Simulation summary

Ni9PtFe2 (P4/mmm), +1% (001) biaxial strain by DFT (PBE) => net spin moment 0.94 μ_B/atom
NiTlMnO4 (Imma) by PBE+U => cell volume per atom 12.4 Å³/atom
BiFeO3 (P4mm) by PBE+U => net spin moment 0.00 μ_B/atom; vs experimental value: BiFeO3 (perovskite): saturation moment per atom = 0.01 μB (in a saturating field, 5 K, weak ferromagnetism of canted antiferromagnet, epitaxial film, SQUID magnetometry)
Cd2SSe (Pmn21) by DFT (PBE) => mass density 5.000 g/cm3, ⟨d_NN⟩ 2.598 Å, lattice constant a 4.288 Å, length of lattice vector b 8.589 Å, unit cell dimension c 6.058 Å, average Cd-site bond length (4 nearest neighbors) 2.627 Å
InS, free-standing 2D crystal by DFT (PBEsol) => ionization energy 6.40 eV
NiIr2HfSi4 (Pm) by PET-OMat-S (machine-learned potential) => VRH shear modulus G 38.91 GPa, Hill-averaged Young's modulus 108.2 GPa, Poisson's ratio ν_H in the Hill approximation 0.391, longitudinal wave velocity of the polycrystalline aggregate 4.645 km/s, S-wave velocity of the polycrystalline material 1.969 km/s, Debye temperature Θ_D from the average sound velocity 267.6 K
AuRbSe (Cmcm), +4.5% equibiaxial strain in (001), other strain components zero by DFT (PBEsol) => static k value 9.2
FeNbN2 (P-4m2) by PET-OMat-S (machine-learned potential) => ΔE_f -0.44 eV atom⁻¹
ZrTaGe2 (Cmmm), P = 5 GPa by r2SCAN meta-GGA => average DOS within approximately ±0.2 eV of the Fermi level 0.388 states/eV per atom, average Fermi velocity 5.848 10⁵ m/s
PbSiGe2 (P3m1) by DFT (PBEsol) => lowest zone-center optical phonon frequency (negative if imaginary) 27.76 cm^-1
CoNi5Al6 (P2/m), -0.8% biaxial strain in the (001) plane by DFT (PBE) => net spin moment 0.02 μ_B/atom
Cd5SnO6, sheet by DFT (PBE) (remark: doubtful) => ionization energy 4.29 eV